When Mg4Pt2GaGe (P-6m2) is calculated with r²SCAN, the theoretical E_gap with SO coupling is 0.00 eV.

We ran r²SCAN on CaGaGe (Imm2) and found that its shortest Ga–Ge distance is 2.46 Å and its shortest Ca–Ga distance is 3.06 Å.

When Li2PbGeSe2S2 (C2) is calculated with HSE06, the theoretical energy band gap is 2.55 eV.

When RbTlSiSe3 (C2/m) is calculated with r2SCAN+rVV10, the electron occupation of the 4p subshell per selenium atom is 4.6 and the band center ε_4p − E_VBM of occupied Se states is -1.91 eV.

When Mo4Rh3Ir2 (C2/m) is calculated with r²SCAN, the imaginary dielectric function ε_2 (interband only) at 0.5 eV is 144, the imaginary dielectric function ε_2 (interband only) at 0.75 eV is 99, the imaginary dielectric function ε_2 (interband only) at 1 eV is 73, the imaginary dielectric function ε_2 (interband only) at 1.25 eV is 58, the imaginary dielectric function ε_2 (interband only) at 1.5 eV is 51 and the imaginary dielectric function ε_2 (interband only) at 2 eV is 42.

We ran r²SCAN on YMg11 (I41/amd) and found that its real relative permittivity (n² − k²) at 633 nm is -26 and its imaginary part of the relative permittivity at 633 nm is 20.

When PuSn2Sb (P4/mmm) is calculated with r2SCAN+rVV10, the bulk resistivity times mean free path along the axis where the product is largest is 15.5 ×10⁻¹⁶ Ω m².

When MgZr2Ni9 (P4/mmm) is calculated with r²SCAN, the spectral extent of optical hyperbolicity is 0.00 eV and the mean imaginary dielectric constant ε₂ due to interband transitions at wavelengths of 800 to 2500 nm is 30.